Calculated properties

Crystal, Symmetry, System, Theory, Remark, Result
Sc₄PtIn₃, #123, "neutral In-on-Pt antisite (InPt), 32 atoms per supercell, pure elements as reference", PET-OMat-S (machine-learned potential), -, defect formation energy 2.1 eV
Ta₄NbV₃C₄, #156, "neutral Ta monovacancy (v_Ta) (site 3 of 4), supercell of 48 atoms", HSE06, -, theoretical gap between filled and empty levels 0.000 eV
EuRu₂As₂, -, "slab cut parallel to the (101) plane, approximately 8 Å thick, with Sb on the outermost As sites", r2SCAN, -, theoretical band gap 0.0 eV
In5P4As, C2/m, "neutral O interstitial, 30-atom cell, from the pure elements", mBEEF, doubtful: it includes the strain energy of another functional's geometry, defect formation energy -2.6 eV